DFT results

Task: estimate the rev-vdW-DF2 result for Sc(acac)3 adsorbed on Al/Sc-terminated Al3Sc(111) precovered with 3.4 C2H5 per nm² (2.03 nm² cell, acac: acetylacetonate) (remark: the layer rearranges into a higher form than its reference, and a lower one may exist).
Answer: nearest surface Al distance from adsorbate Sc 3.06 Å, nearest surface Sc distance from adsorbate C 2.44 Å, nearest surface Al distance from adsorbate O 1.87 Å, nearest surface Al distance from adsorbate C 2.19 Å, nearest surface Sc distance from adsorbate O 2.23 Å and largest C-C bond length inside the adsorbate 1.53 Å